Computed values

With PBEsol ΔSCF on r2SCAN+rVV10 geometries, we obtain for a surface Ga atom (bonded to 3 O, and to F of the adsorbate; 1.2 Å below the adsorbate-free surface's top heavy atom) beside intact adsorbed WF6 on bare amorphous InGaZnO4 (coverage 0.86 per nm²) (remark: its lab check passed, but had no case like this; one small patch, and a learned potential made the glass; partly dissociated, with a bond stretched by over 18%; a bond of the surface opens) a Ga 2p3/2 relative binding energy (substrate line set to zero) of 1.08 eV. Calculations on the reaction C6H6 → C6H5* + H* (by C-H scission, on the surface's metal atoms) on clean TiN(100) surface (1.16 nm² cell, gas at 10 Pa) with transition-state theory on rev-vdW-DF2//r2SCAN+rVV10 (remark: this method missed its lab check on sticking probabilities; assumes that the H is carried off; its electronic state is in doubt) yield a log10(net TOF / s⁻¹) at 150 °C, without competing reactions of -12.1, a log10(net TOF / s⁻¹) at 250 °C, without competing reactions of -9.4, a log10(net TOF / s⁻¹) at 350 °C, without competing reactions of -7.6 and a log10(net TOF / s⁻¹) at 450 °C, without competing reactions of -6.2. Calculations on a Si dangling bond (backed by three Si, a model of the Pb1 centre) near the interface of Si4O5N2 on Si(001) (1.0 Å into the Si from interface 2, total charge 0, reaction: among the atoms of Si-F + H2O, a step that breaks Si-F and Si-O and forms Si-O and Si-F) with r2SCAN (remark: one path at one site in one model; a more direct path may be much lower; not checked against measurements) yield a transition-state energy relative to the isolated neutral passivated site and gas-phase H2O of 2.15 eV. With rev-vdW-DF2, we obtain for BN* on Si-terminated t-WSi2(112) (remark: the surface itself rearranges) a smallest bond length between B of the adsorbate and Si of the surface of 2.02 Å, a smallest bond length between B of the adsorbate and W of the surface of 2.47 Å, a smallest bond length between N of the adsorbate and Si of the surface of 1.72 Å, a smallest bond length between N of the adsorbate and W of the surface of 2.33 Å and a B–N bond length in the adsorbate of 1.37 Å. Calculations on a Co(i) center in 4H-SiC (4H polytype, charge +1, spin 1, about C3v symmetry, nucleus: C with 4 Si at 1.87 to 1.98 Å and 1 Co at 2.12 Å, 2.12 Å from the atom with the most spin, mean of 3 alike) with HSE06 yield an A(¹³C) principal value (smallest in magnitude) of 8.78 MHz, an A(¹³C) principal value (second largest in magnitude) of 9.08 MHz, a largest-magnitude principal value of the ¹³C hyperfine tensor of 15.7 MHz and a core contribution to A_iso(¹³C) of -0.06 MHz. With r2SCAN, we obtain for an H at an O vacancy site in amorphous In Ga oxide with In and Ga in the atomic ratio 1:2 (charge -1, with H bonded to Ga at 1.79 Å, In at 1.94 Å, and 2.59 Å from the nearest O) (remark: a learned potential made the glass; this method's wavenumbers just missed their lab check) a highest harmonic wavenumber of H of 1350 cm⁻¹ and a Bader charge of H of -0.49 e. Calculations on a free pair of neutral argon and krypton atoms (lowest electronic state found, relative to the separate atoms) with scalar-relativistic LDA (remark: the same calculation in r2SCAN missed its lab check on noble gases' repulsion below 80 eV) yield an interaction energy ΔE_int at 1.8 Å of 10.31 eV, an interaction energy ΔE_int at 2 Å of 5.418 eV, an interaction energy ΔE_int at 2.2 Å of 2.731 eV, an interaction energy ΔE_int at 2.4 Å of 1.306 eV, an interaction energy ΔE_int at 2.6 Å of 0.578 eV and an interaction energy ΔE_int at 2.8 Å of 0.223 eV. Calculations on the reaction OH(surface) + HF(g) → F(surface) + H2O(g) on amorphous HfO2 surface with a starting OH density of 6.7 nm⁻², of which 5.0 nm⁻² has been replaced by fluorine (1.20 nm² cell) with RPA@PBEsol//r2SCAN+rVV10 (remark: not checked against measurements; a rebuilt layer, which a real surface needn't reach; one patch of a glass that a learned potential made) yield an average ΔE of reaction over the coverage range from zero to the present coverage of -0.42 eV.